Within HSE06-D3(BJ)//r²SCAN+rVV10 with a ωB97M-V cluster correction, the etch step (*O)3Si(OH) + HF(g) + HF(g) → (*O)2SiF(OH) + *OH + HF(g) (HF breaking the Si-O back bond, with a second HF as the proton's relay) on amorphous SiO2 with 1.4 free OH per nm² (at the Si that starts bonded to O at 1.62, O at 1.63, O at 1.65 and O at 1.66 Å, whose 1.66 Å bond breaks, 1.45 nm² cell) (remark: not checked against measurements; one patch of a glass that a learned potential made; one site of one small amorphous model; the surface is metastable, as it has a lower form) is found to have a pre-reaction coadsorption energy of the two molecules (negative values indicate binding) of -1.35 eV.